Calculated properties

* TiHCl adsorbed on the N/Ti termination of TiN(100): rev-vdW-DF2 shortest interfacial Ti–N bond, adsorbate Ti to surface N 1.87 Å, nearest-neighbour distance from adsorbate Ti to surface Ti 2.87 Å, shortest interfacial Cl–Ti bond, adsorbate Cl to surface Ti 2.66 Å, shortest interfacial H–Ti bond, adsorbate H to surface Ti 1.96 Å, intra-adsorbate Ti–Cl bond length 2.32 Å, intra-adsorbate Ti–H bond length 1.85 Å